DFT results

1. bare InAs(110), reaction ZnEt2 → ZnEt* + Et* (dissociative adsorption), 1.57 nm² cell: r2SCAN+rVV10 new Zn-As bond length in the product 2.31 Å, new C-In bond length in the product 2.19 Å